DFT results

crystal, symmetry, system, functional, result
Y4RhGa12, Im-3m, -, r2SCAN, interband ε2 at 3 eV 18; interband ε2 at 5 eV 8.4
AlBiF6, R-3, -, r2SCAN, electron effective mass mn* (density of states) 1.0 m_e; Nc at 300 K 2.6e+19 per cm³; E_CB2 − E_CB1 1.13 eV; hole effective mass 8.3 m_e; mdh* 10 m_e; effective density of states in the valence band at 300 K 8.2e+20 per cm³
SnAu4Sb2, C2/c, Mössbauer signal from 121Sb nuclei, r2SCAN, isomeric shift of Sb referred to InSb -2.45 mm/s; Sb quadrupole coupling constant 2.95 mm/s; EFG Vzz (Sb) -6.72 ×10²¹ V/m²; quadrupole asymmetry parameter for antimony 0.31
AgTl3Rb3Cl8, C2/m, -, r2SCAN+rVV10 shifted to the HSE06 gap, refractive index nb at 589 nm 1.91; RI at 589 nm (60° from the c axis) 1.95; real part of the refractive index at 589 nm with the electric field 25° off the a axis 2.08
K5SbO5, C2, -, r2SCAN, splitting of the top two valence bands 0.42 eV
ZrCaSb2, R3m, -, r2SCAN+rVV10, V/N 28 A^3/atom
SnAg7, Fm-3m, -, r2SCAN, compression modulus 96 GPa
GaIr3Sc4, P4/mmm, -, r2SCAN, volume-specific absorption cross-section σ_abs/V of a small sphere in H₂O (400–700 nm) 20 μm²/μm³; volume-specific absorption cross-section σ_abs/V of a small sphere in H₂O (700–1350 nm) 4.7 μm²/μm³